First-principles data

r2SCAN meta-GGA predicts that tetragonal Cu6NbSe8V [P-42m, tetragonal] has an E_f of -0.6 eV/atom.

r2SCAN meta-GGA predicts that K3MoO3 [R-3] has an E_f of -1.7 eV/atom.

r2SCAN+rVV10 predicts that tetragonal Al2As4CdGe [I-42m, tetragonal] has an E_f of -0.4 eV/atom.

r2SCAN+rVV10 gives orthorhombic ClCsF3I [Immm, orthorhombic] an E_f of -1.8 eV/atom.

r2SCAN+U predicts that monoclinic Cr2F7Sc [C2/m, monoclinic] has an E_f of -3.3 eV/atom.

r2SCAN meta-GGA gives LiAuF4 [C2/c] an E_f of -1.9 eV/atom.

r2SCAN meta-GGA gives monoclinic GaGe5LaMn6 [Cm, monoclinic] an E_f of -0.2 eV/atom.

DFT (PBE) predicts that cubic palladous chloride [Im-3m, cubic] has an E_f of -0.5 eV/atom. In the lab, PdCl2 (phase not stated) shows a formation enthalpy of -0.636 eV/atom (298 K).

r2SCAN meta-GGA predicts that Rb3Cu4Se8 [P4/m] has an E_f of -0.5 eV/atom.

r2SCAN meta-GGA gives triclinic B5Gd2Pt12 [P1, triclinic] an E_f of -0.6 eV/atom.

r2SCAN+U gives monoclinic Fe3Mg3O8 [C2/m, monoclinic] an E_f of -2.2 eV/atom.

r2SCAN0 predicts that low-cristobalite aluminium orthophosphate has an E_f of -2.9 eV/atom. Experiment gives AlPO4 (hexagonal, P3121) a formation enthalpy of -1734 kJ/mol, or -2.995 eV/atom (298.15 K).

r2SCAN meta-GGA gives tetragonal CeP2Ru2 [I4/mmm, tetragonal] an E_f of -1.1 eV/atom.

r2SCAN meta-GGA gives orthorhombic Mn4NNa4P3 [Cmcm, orthorhombic] an E_f of -0.6 eV/atom.

r2SCAN+U predicts that rhombohedral Fe2MoO12Sr5 [R3, rhombohedral] has an E_f of -2.5 eV/atom.

DFT (PBE) gives CaPdSn [P-62m] an E_f of -0.8 eV/atom.

r2SCAN meta-GGA gives tetragonal K2MgPb [P4/nmm, tetragonal] an E_f of -0.2 eV/atom.

r2SCAN meta-GGA gives cubic CoFe4Zr [F-43m, cubic] an E_f of 0.0 eV/atom.

r2SCAN meta-GGA predicts that monoclinic AlO6TaTi [P2, monoclinic] has an E_f of -3.2 eV/atom.

r2SCAN meta-GGA gives rhombohedral potassium lanthanum sulfide [R-3m, rhombohedral] an E_f of -2.2 eV/atom.

r2SCAN+U gives Fe2V4O13 [C2] an E_f of -2.1 eV/atom.

r2SCAN meta-GGA predicts that orthorhombic As2K3V [Ibam, orthorhombic] has an E_f of -0.6 eV/atom.

HSE06+D3 predicts that hexagonal AsClHg3S4 [P63mc, hexagonal] has an E_f of -0.3 eV/atom.

r2SCAN meta-GGA gives cubic calcium boride [Pm-3m, cubic] an E_f of -0.5 eV/atom. When it is measured, the formation enthalpy is -28.6 kcal/mol (298 K).